First-principles data

r2SCAN molecular dynamics run on Si(100)-(2×1), with one Cl on each dimer atom, one impact of a neutral 25 eV Ar atom, incident along the normal, aimed at a point 0.1 Å from the middle of the widest gap between the top atoms, on a line that passes 1.90 Å from Si 1.2 Å below the top and 0.15 Å from Si 2.5 Å below the top, slab at 0 K, depths below the host's highest atom, negative above it (remark: one trajectory, not a mean) finished: ΔPE at 37.3 fs = 1.17 eV, ΔPE at 43.4 fs = 3.27 eV, ΔPE at 56.9 fs = 13.81 eV, ΔPE at 102.7 fs = 17.54 eV, ΔPE at 268.3 fs = 13.87 eV, ΔPE at 388 fs = 13.28 eV